Within rev-vdW-DF2//r2SCAN+rVV10, the reaction O-H* + Mo(PhEt)2 → O-Mo(PhEt)(PhEt·H)* (Mo(PhEt)2 = bis(ethylbenzene)molybdenum) at a full inhibitor layer of acetic acid (bound by AcOH + OH* → C2H3O2* + H2O; 3.4 per nm²), less one molecule per cell, on a-SiO2 (4.1 OH/nm²) (simulation cell cross-section 1.45 nm²) (remark: not checked against measurements; a structure isn't fully relaxed; an unconfirmed saddle; one patch of a glass that a learned potential made; the slab has a lower form) is found to have an activation barrier (from the adsorbed state) of 1.97 eV.